DFT results

r2SCAN + SOC gives AgCd2AlTe4 (I-42m) a undoped conductivity over relaxation time (a, 900 K) of 0.0019 ×10¹⁸ per Ω m s and a undoped conductivity over relaxation time (c, 900 K) of 0.0019 ×10¹⁸ per Ω m s.
r2SCAN + SOC gives half-Heusler magnesium silver antimonide (remark: The undoped crystal's own electrons and holes change the coefficient by 10 μV/K or more up to 10²¹ per cm³ at 300 K, up to 10²¹ at 600 K and up to 10²¹ at 900 K, and the second set's often at heavier doping and lower temperature too. Those values hang on the overlap, and on giving electrons and holes the same relaxation time. r2SCAN can close a real gap. HSE06 gives these bands no gap) a undoped conductivity over relaxation time (300 K) of 110 ×10¹⁸ per Ω m s, a undoped conductivity over relaxation time (600 K) of 110 ×10¹⁸ per Ω m s and a undoped conductivity over relaxation time (900 K) of 110 ×10¹⁸ per Ω m s.